Simulation summary

Compound, Symmetry, System, Functional, Remark, Result, measured
L10 IrMn, P4/mmm, +1.5% uniaxial strain along [001], PBEsol+SOC, -, magnetic moment 0.0 μB per atom, -
α-AgGaO₂, -, under 10 GPa pressure, r2SCAN meta-GGA, -, (V − V0)/V0 -5.474 %, -
SrAg₂Se₂, P3̄m1, -, AFQMC, -, cohesive energy 3.489 eV per atom, -
SrB₂SiS₆, P1, -, r²SCAN+D4, doubtful: it includes the strain energy of another functional's geometry, E_f -1.1 eV per atom, -
Zr₃Ti₃Ge₂P, P6̄2m, -, r2SCAN meta-GGA, -, cell volume per atom 18 Å3/atom, -
PdGe, P2₁3, -, r2SCAN meta-GGA, without LO-TO splitting, highest optical phonon frequency at Γ 166 cm^-1, -
GaBP₂, P4̄m2, -0.8% [100] uniaxial strain, r2SCAN meta-GGA, -, strain energy per atom 0.729 meV per atom; σ_uniaxial (tensile > 0) -1.829 GPa, -
YCs₂BiSeS₃, Pm, -, DFT (PBEsol), without LO-TO splitting, highest optical phonon frequency at Γ 245 cm^-1, -
YCuSSe, Cmm2, -, MACE-MPA-0 (machine-learned potential), without LO-TO splitting, highest optical phonon frequency at Γ 320 cm^-1, -
Ca₇MgSeSTe₆, Pm, -, r2SCAN meta-GGA, -, mean high-frequency relative permittivity 4.449; direction-averaged n(0) 2.109, -
ZnTiN₂, I4̄2d, -, DFT (PBEsol), -, elastic stiffness constant C13 149.3 GPa; elastic stiffness constant C33 228.5 GPa; elastic stiffness constant C44 80.41 GPa; νH 0.347; vL (polycrystal) 7.071 km s⁻¹; transverse acoustic velocity vT in polycrystalline form 3.418 km s⁻¹, -
Be2Zn3S2Se3, R3m, -, HSE06 hybrid DFT, doubtful: it includes the strain energy of another functional's geometry, E_f -0.9 eV per atom, -
ordered Ta₁.₅Nb₀.₅Ni, Fmm2, -, HSE06 hybrid DFT, without LO-TO splitting, highest optical phonon frequency at Γ 349 cm^-1, -
tetragonal BiOCl, -, -, RS-DDH, -, theoretical Eg 3.8 eV, "band gap = 3.4 eV (matlockite (PbFCl type), approximate)"
ZrNb2Si2C5, P3m1, -, HSEsol, -, DOS within ~0.2 eV of EF 0.274 states/eV per atom, -
GaPV₂O₈, C2/m, -, WC, -, theoretical Eg 0.0 eV, -